Calculated properties

At the DD-RSH-CAM level, a S dopant on a F site in rutile magnesium fluoride (remark: the host's gap may be too wide; this method missed its lab check) shows a (+3/+1) thermodynamic transition level above the valence band edge of 6.00 eV, a (+3/+1) thermodynamic transition level below the conduction band edge of 8.20 eV, a (+1/0) thermodynamic transition level above the valence band edge of 6.28 eV, a (+1/0) thermodynamic transition level below the conduction band edge of 7.93 eV, a (0/-1) thermodynamic transition level above the valence band edge of 9.09 eV and a (0/-1) thermodynamic transition level below the conduction band edge of 5.12 eV.
According to DD-r2SCAN, the Ni-S pair (Ni$_{\mathrm{i}}$–S$_{\mathrm{Si}}$) in silicon (net spin 0 μB at charge 0 and 1 μB at charge -1, in a metastable form at charge 0) (remark: it has rearranged away from the named sites) has a (0/-1) thermodynamic transition level above the valence band edge of 0.71 eV and a (0/-1) thermodynamic transition level below the conduction band edge of 0.44 eV.
According to r2SCAN with HSE06 band edges, B on Si's site in β-Si3N4 (space group P63/m) (remark: the host's gap may be too narrow; this method missed its lab check) has a (0/-1) thermodynamic transition level above the valence band edge of 1.03 eV and a (0/-1) thermodynamic transition level below the conduction band edge of 4.74 eV.
At the r2SCAN+rVV10 level, P at the Se site of a free-standing 2H-phase Janus MoSSe monolayer (remark: such values missed their lab check) shows a (+1/0) thermodynamic transition level above the valence band edge of -0.28 eV, a (+1/0) thermodynamic transition level below the conduction band edge of 1.95 eV, a defect level ε(+1/0) with respect to the vacuum level of -6.16 eV, a (0/-1) thermodynamic transition level above the valence band edge of 0.53 eV, a (0/-1) thermodynamic transition level below the conduction band edge of 1.14 eV and a defect level ε(0/-1) with respect to the vacuum level of -5.35 eV.
At the HSEsol level, Sc on In's site in bixbyite In2O3 (space group Ia-3) (in its lowest form at each charge) (remark: not checked against measurements) shows a (+1/0) thermodynamic transition level above the valence band edge of 0.08 eV, a ∂(ε(+1/0) − E$_{VBM}$)/∂P of -11 meV/GPa and a pressure coefficient of E$_{C}$ − ε(+1/0) of 46 meV/GPa.
At the r2SCAN+rVV10 + spin-orbit coupling level, free-standing monolayer 2H-WSe$_{2}$ with Cl replacing Se next to a vacancy of Se in the opposite Se plane (remark: such values missed their lab check) shows a (+1/0) thermodynamic transition level above the valence band edge of 0.34 eV, a (+1/0) thermodynamic transition level below the conduction band edge of 1.07 eV, a defect level ε(+1/0) with respect to the vacuum level of -4.75 eV, a (0/-1) thermodynamic transition level above the valence band edge of 1.29 eV, a (0/-1) thermodynamic transition level below the conduction band edge of 0.12 eV and a defect level ε(0/-1) with respect to the vacuum level of -3.79 eV.
At the r2SCAN with HSE06 band edges + a hydrogenic model with r2SCAN's band mass level, Sb on Si's site in GeSi3 (space group P-4m2) (an ordered alloy, on the 2g site with 2 Si + 2 Ge neighbours at a mean 2.38 Å) (remark: this method missed its lab check) shows a (+1/0) thermodynamic transition level above the valence band edge of 0.90 eV and a (+1/0) thermodynamic transition level below the conduction band edge of 0.03 eV.
At the DD-RSH-CAM level, Ge on Zr's site in HfZrO4 (space group P-1) (an ordered alloy) (remark: the carriers may be the host's own; a charge may not be stable) shows a (+2/0) thermodynamic transition level above the valence band edge of 1.68 eV and a (+2/0) thermodynamic transition level below the conduction band edge of 4.84 eV.